## freestanding (001)-oriented ZrO2 thin film 6 cation layers thick, cut from the ferroelectric orthorhombic Pca2_1 phase, polar axis c, with 2 H2O taken up on each face and 1 × (H⁺ taken off on the positive face and H⁺ added on the negative face) per 27 Å² cell
one-shot HSE06 on r2SCAN+rVV10 orbitals and geometries results
remark: not checked against measurements; rough, as the bare film leaves this phase
cumulative H2O adsorption energy per cell on the initially bare film (negative if energetically favoured): -4.589 eV

## freestanding (101)-oriented HfO2 thin film 4 cation layers thick, cut from the ferroelectric orthorhombic Pca2_1 phase, polar axis c, with 1 × (F⁻ added on the positive face and O replaced by F on the negative face) per 36 Å² cell
PBEsol on r2SCAN+rVV10 geometries results
remark: not checked against measurements; the bare film is only metastable
reaction energy per pair of surface charges added to the bare film, consuming HF and releasing H2O (negative = favorable): -3.451 eV

## freestanding Hf0.5Zr0.5O2 membrane with (101) faces and 5 cation layers, derived from the tetragonal P42/nmc polymorph, indexed on a 3.6 × 3.6 × 5.2 Å cell, Hf and Zr in alternate planes, with 1 HF taken up on each face per 45 Å² cell
one-shot HSE06 on r2SCAN+rVV10 orbitals and geometries results
remark: not checked against measurements; the bare film is only metastable
E_ads per HF on the clean slab (negative if exothermic): -2.239 eV